First-principles data

According to transition-state theory on HSE06-D3(BJ)//r²SCAN+rVV10, the reaction [C4H10O3P]H* + Hf(MeCp)2Me(OMe) → [C4H10O3P]Hf(MeCp)2(OMe)* + CH4 (Hf(MeCp)2Me(OMe) = methoxo(methyl)bis(methylcyclopentadienyl)hafnium) at a full inhibitor layer of butylphosphonic acid (bound by BuPO3H2 + OH* → PC4H10O3* + H2O; 3.3 per nm²) on a-HfO₂ (6.7 OH/nm²) (1.19 nm² cell, gas at 10 Pa) (remark: not checked against measurements; one patch of a glass that a learned potential made; other bonds change too; with estimated vibrations) has a log10 of the reverse rate constant in s⁻¹ (250 °C) of 2.7.
At the transition-state theory on rev-vdW-DF2//r²SCAN+rVV10 level, the reaction MoCl5 → MoCl4* + Cl* at a full inhibitor layer of 1,3-diisopropylimidazol-2-ylidene (bound by IiPr → C9H15N2* + ½ H2; 1.3 per nm²), less one molecule per cell, on bare (110) face of tungsten (1.48 nm² cell, gas at 10 Pa) (remark: not checked against measurements; from a constrained structure, not a true saddle; with estimated vibrations) shows a log10 of the reverse rate constant in s⁻¹ (400 °C) of 11.0 and a log10 of the reaction probability per collision (400 °C) of 0.0.
According to transition-state theory on r²SCAN+rVV10, the reaction Ru(dmpd)2 → C14H21Ru* + H* (by C-H scission; Ru(dmpd)2 = bis(2,4-dimethylpentadienyl)ruthenium) at a full inhibitor layer of butanethiol (bound by BuSH → C4H9S* + ½ H2; 5.7 per nm²), less one molecule per cell, on bare (0001) face of ruthenium (1.57 nm² cell, gas at 10 Pa) (remark: not checked against measurements; a product has no bond to the surface, and might desorb; an unconfirmed saddle; with estimated vibrations) has a log10 of the reverse rate constant in s⁻¹ (250 °C) of -7.0.
At the transition-state theory on r²SCAN+rVV10 level, the reaction RuO4 → RuO4* (between the inhibitors) at a full inhibitor layer of aniline (bound by aniline → C6H6N* + ½ H2; 5.4 per nm²), less one molecule per cell, on bare (111) face of copper (1.48 nm² cell, gas at 10 Pa) (remark: not checked against measurements; from a constrained structure, not a true saddle; the top may be a constrained point on the way into the layer; with estimated vibrations) shows a log10 of the reverse rate constant in s⁻¹ (250 °C) of -21.6 and a log10 of the reaction probability per collision (250 °C) of -6.5.
At the transition-state theory on r²SCAN+rVV10 level, the reaction acetone → C3H5O* + H* (by C-H scission) on bare Mo(110) (1.12 nm² cell, gas at 10 Pa) (remark: this method missed its lab check on sticking probabilities) shows a log10 of the reverse rate constant in s⁻¹ (250 °C) of 2.9 and a log10 of the reaction probability per collision (250 °C) of 0.0.
According to transition-state theory on rev-vdW-DF2//r²SCAN+rVV10, the reaction MoO2Cl* + H2 → MoHO2* + HCl on TiN(111), with a full layer of O in the places of the next N, and H on one O in three, carrying the product of O-H* + MoO2Cl2 → O-MoO2Cl* + HCl (0.93 nm² cell, gas at 10 Pa) (remark: not checked against measurements; a structure isn't fully relaxed; with estimated vibrations) has a log10 of the reverse rate constant in s⁻¹ (250 °C) of 9.1 and a log10 of the reaction probability per collision (250 °C) of -18.2.
According to transition-state theory on rev-vdW-DF2//r²SCAN+rVV10, the reaction OctPO3H2 → C8H18O3P* + H* (by O-H scission; OctPO3H2 = octylphosphonic acid) on a-Al₂O₃ (7.2 OH/nm²) (2.22 nm² cell, gas at 10 Pa) (remark: this method missed its lab check on sticking probabilities; one patch of a glass that a learned potential made; other bonds change too; the slab has a lower form) has a log10 of the reverse rate constant in s⁻¹ (250 °C) of 8.2.
According to transition-state theory on r²SCAN+rVV10, the reaction N-H* + HfI4 → N-HfI3* + HI at a full inhibitor layer of butanal (bound by butanal → C4H8O*; 0.9 per nm²) on amorphous Si₃N₄, surface groups: 4.3 NH₂/nm² + 4.3 NH/nm² (1.16 nm² cell, gas at 10 Pa) (remark: not checked against measurements; its edge-sharing tetrahedra may be unusually reactive; one patch of a glass that a learned potential made; other bonds change too; the slab has a lower form; with estimated vibrations) has a log10 of the reverse rate constant in s⁻¹ (250 °C) of 7.4, a Arrhenius activation energy of desorption of the gaseous product (250 °C) of 0.74 eV, a log10 of the prefactor of desorption of the gaseous product in s⁻¹ (250 °C) of 15.8 and a log10 of the rate constant of desorption of the gaseous product in s⁻¹ (250 °C) of 8.8.